Calculations on TiZrGe (Ima2, #46) (in the TiNbGe lattice) with PBEsol+DMFT yield a maximum PM-phase persistent d-shell moment of 0.084 μB and a largest unscreened (instantaneous) d-shell local moment of 1.630 μB.
Calculations on Fe5Ni (P4/mmm, #123) (-1.5% strain applied along the [001] axis) with PBEsol+DMFT (remark: not the ground state) yield a maximum PM-phase persistent d-shell moment of 1.881 μB, a largest unscreened (instantaneous) d-shell local moment of 2.424 μB and a quasi-particle mass in units of the bare band mass of 4.146.
With PBEsol+DMFT, we obtain for VNb2CN2 (I4/mmm, #139) (in the TiNb2CN2 lattice) a maximum PM-phase persistent d-shell moment of 0.485 μB, a largest unscreened (instantaneous) d-shell local moment of 1.849 μB and a quasi-particle mass in units of the bare band mass of 1.395.
Calculations on Rb2PdBr4 (I4/mmm) with PBEsol+DMFT yield a maximum PM-phase persistent d-shell moment of 0.000 μB and a largest unscreened (instantaneous) d-shell local moment of 0.798 μB.
Calculations on Ti2Al (Immm, #71) with PBEsol+DMFT yield a maximum PM-phase persistent d-shell moment of 0.152 μB, a largest unscreened (instantaneous) d-shell local moment of 1.663 μB and a quasi-particle mass in units of the bare band mass of 1.187.
Calculations on ZnCrF6 (R-3, #148) (+1.2% strain applied along the [0001] axis) with PBEsol+DMFT yield a maximum PM-phase persistent d-shell moment of 1.968 μB and a largest unscreened (instantaneous) d-shell local moment of 2.207 μB.
With PBEsol+DMFT, we obtain for B2 CoAl a maximum PM-phase persistent d-shell moment of 0.138 μB, a largest unscreened (instantaneous) d-shell local moment of 1.315 μB and a quasi-particle mass in units of the bare band mass of 1.381.
With PBEsol+DMFT, we obtain for WMoPt4 (P4/mmm, #123) a maximum PM-phase persistent d-shell moment of 0.108 μB, a largest unscreened (instantaneous) d-shell local moment of 1.772 μB and a quasi-particle mass in units of the bare band mass of 1.037.